Q: What does DD-PBE0 on HSE06 geometries give for La_Hf-V_O in ordered Hf₀.₅Zr₀.₅O₂ (Pc) (polar orthorhombic phase, Hf and Zr in alternate (001) planes, charge 0, spin 1/2, on the O site with 2 Hf and 1 Zr at a mean 2.11 Å, about C1 symmetry, nucleus: Zr with 7 O at 2.04 to 2.27 Å, 3.53 Å from the atom with the most spin) (remark: the isotropic part lacks core polarization)?
A: The ⁹¹Zr anisotropic hyperfine coupling constant b (A∥ = a + 2b) is -0.68 MHz.

Q: What does PBEsol on HSE06 geometries give for Ca_Zr-F_O in monoclinic ZrO₂ (P2₁/c) (charge 0, spin 1/2, on the O site with 3 Zr at a mean 2.09 Å, about C1 symmetry, nucleus: Zr with 7 O at 2.04 to 2.35 Å, 2.06 Å from the atom with the most spin) (remark: this charge is never the stable one; the isotropic part lacks core polarization)?
A: The ⁹¹Zr anisotropic hyperfine coupling constant b (A∥ = a + 2b) is -1.34 MHz.